| Formula | Symmetry | Theory | Incompressibility [GPa] |
|---|---|---|---|
| Al2NP | R3m | DFT (PBE) | 109 |
| ordered AlP$_{0.5}$Sb$_{0.5}$ | Cm | DFT (PBE) | 61 |
| TaHfCo$_{3}$Ga | P$\bar{6}$m2 | MACE-MPA-0 (machine-learned potential) | 183 |
| AlB3SbAs3 | R3m | PET-OMAD-S+D3(BJ) (machine-learned potential) | 104 |